Simulation summary

Formula & Space group & Theory & G$_H$ [GPa] & Polycrystalline Young's modulus (Hill) [GPa] & Maximum zone-centre phonon frequency ω$_{max}$ of the modelled cell [cm-1] & Excess enthalpy over a mechanical mixture of Pm Ga$_2$BP$_3$ and Pm Al$_2$BP$_3$ [meV atom⁻¹] & ν (Hill average) & Vickers hardness predicted by an empirical model [GPa] \\
\hline
GaAl$_3$B$_2$P$_6$ & Pm, no. 6 & SevenNet-0+D3(BJ) (machine-learned potential) & 35.43 & 95.08 & 606.2 & 5.616 & 0.342 & 5.350 \\